First-principles data

| crystal | case | method | remark | mean energy of formation per adspecies at a surface density of 3.4 nm⁻², relative to SiH4(g), HCl(g) and H2(g) [eV] | mean energy of formation per adspecies at a surface density of 5.2 nm⁻², relative to SiH4(g), HCl(g) and H2(g) [eV] |
|---|---|---|---|---|---|
| SiCl(ads) on Rh(100) | 1.16 nm² cell | RPBE//rev-vdW-DF2 | lies above a mixture of thinner and denser layers in rev-vdW-DF2 | -3.01 | -3.00 |